CH3N3O2S (P-1) (at 1 GPa) was studied in RS-DDH, where its computed minimum direct band gap equals 7.570 eV.
Within MS2, BaSiO3 (Pm-3m) (on the lattice of SrSiO3) is found to have an effective mass of electrons of 0.30 m₀.
FeMnPtAu5 (Pmm2) was studied in r²SCAN, where its K0 equals 152 GPa.
Within r²SCAN, ordered Sn0.75Ge0.25Te (P2/c) is found to have a lowest photon energy hν with α ≥ 10 μm⁻¹ of 0.784 eV, a power reflection coefficient at 589 nm of 71.21 %, a RI at 589 nm of 3.359, an imaginary part of the refractive index at 589 nm of 5.260 and an imaginary part of the refractive index at 193 nm of 1.669.
Within B3PW91, ordered Mg0.5Cd0.5S (P3m1) (+1% biaxial strain in the (10-10) plane) is found to have a computed minimum direct band gap of 3.275 eV.
Within HSE06, Sc4Co2Sn5 (C2/m) (on the lattice of Y4Co2Sn5) is found to have a computed Eg of 0.00 eV.
W3Se2Te4 (P-6m2) was studied in HSE06 (remark: doubtful: it includes the strain energy of another functional's geometry), where its heat of formation equals -0.26 eV/atom.
Within HSE06, La3NOS2 (C2/m) is found to have a computed minimum direct band gap of 2.950 eV.
ZnGa2GeN4 (I-42m) was studied in r²SCAN, where its average volume per atom equals 11.4 Å3/atom.
Within GGA-PBEsol, Ta3CrW2C3 (P3m1) is found to have an elastic stiffness constant C33 of 507.4 GPa, an elastic stiffness constant C44 of 137.6 GPa, a ν (Hill average) of 0.272, a longitudinal sound speed in the polycrystalline material of 5.774 km s⁻¹, a transverse sound velocity vt of the polycrystalline aggregate of 3.230 km s⁻¹ and a θD from the mean sound velocity of 461.2 K.
Within r²SCAN, ZnN6 (C2) (+0.8% biaxial strain in the (010) plane) is found to have an average volume per atom of 14.1 Å3/atom.
ordered Mg0.5Hg0.25Zn0.25Te (R3m) was studied in PET-OMat-S (machine-learned potential), where its frequency of the lowest Γ-point optical mode (negative values denote imaginary frequencies) equals 22.08 1/cm.
Within HSE06, V2PdNi3 (P4/mmm) is found to have a computed Eg of 0.00 eV.
Within PET-OMat-S (machine-learned potential), Mn3Co4Al (Cmmm) (Cmmm order with 33% unlike pairs) is found to have an energy relative to the I4/mmm ordering of 6.198 meV per atom.
C2H4S2 (Pna21) (+2.25% shear strain between [010] and [100]) was studied in rVV10 (remark: doubtful: the cell may not be fully relaxed), where its total energy per atom referenced to zero strain equals 0.071 meV per atom.
Au3BiTe4 (I4/mmm) was studied in HSE06, where its computed Eg equals 0.00 eV.
Within MS-B86bl, In3Al2B3P8 (P222) is found to have a reciprocal of the direction-averaged inverse hole effective mass of 0.270 m₀.
MoCu3S4 (Imm2) was studied in SevenNet-0 (machine-learned potential), where its Hill-averaged shear modulus GH equals 12.98 GPa, its aggregate Young's modulus Y (VRH) equals 34.28 GPa, its maximum phonon frequency at Γ (simulation cell) equals 422.1 1/cm, its energy relative to the P-43m ordering equals 165.9 meV per atom, its ν (Hill average) equals 0.321 and its longitudinal sound speed in the polycrystalline material equals 3.366 km s⁻¹.
Within GGA-PBEsol, Hf5Cd4Al (P4/mmm) (+1% biaxial strain in the (001) plane) is found to have a computed Eg of 0.00 eV.
Ba4BiTe2Br (I4/mmm) was studied in GGA-PBEsol, where its Hill-averaged shear modulus GH equals 16.02 GPa, its aggregate Young's modulus Y (VRH) equals 40.43 GPa, its elastic stiffness constant C11 equals 74.05 GPa, its elastic stiffness constant C12 equals 7.50 GPa and its elastic stiffness constant C13 equals 7.56 GPa.
Within r2SCAN+D3(BJ), Nb3TeI7 (P3m1) (-0.8% uniaxial strain along [11-20]) is found to have a mean strain normal to the load axis of 0.171 %.
Sc2C (P-3m1) (-1.5% biaxial strain in the (0001) plane) was studied in HSE06, where its computed Eg equals 0.00 eV.
Within HSE06, La3SeO3 (R-3) (on the lattice of La3SO3) is found to have a computed minimum direct band gap of 1.016 eV.
SnSi5N8 (I-4) was studied in GFN1-xTB (tight binding), where its frequency of the lowest Γ-point optical mode (negative values denote imaginary frequencies) equals 113.7 1/cm.
KNCO (R3m) was studied in GGA-PBEsol, where its εs equals 4.1.
Within MACE-MPA-0 (machine-learned potential), Mg5Ir6Al (Immm) is found to have a frequency of the lowest Γ-point optical mode (negative values denote imaginary frequencies) of 58.28 1/cm.
Within r²SCAN, GaGeP (P3m1) is found to have an average volume per atom of 21.1 Å3/atom.
Within r²SCAN, SrPdAuAsSb (P4/nmm) is found to have an average volume per atom of 22.9 Å3/atom.
Within r²SCAN, VRuCoPt (Pmmm) is found to have a unit-cell edge length a of 3.612 Å, a b lattice parameter of 3.685 Å, a c of 3.859 Å, a density of 13.13 g/cm3 and an average nearest-neighbour interatomic distance of 2.580 Å.
NbMo5 (P-3m1) was studied in RPA@r2SCAN, where its heat of formation equals -0.08 eV/atom.
Within r²SCAN, PdNiSn4 (P4/mmm) (+0.75% uniaxial strain along [001]) is found to have an average volume per atom of 21.5 Å3/atom.
Within r²SCAN, HgSnS (P3m1) is found to have a heat of formation of -0.22 eV/atom.